- CuInSn (Ima2): PBEsol (remark: without LO-TO splitting) top optical phonon 161 cm-1
- SnTiGe2Te2 (P4mm): PBEsol (remark: without LO-TO splitting) top optical phonon 217 cm-1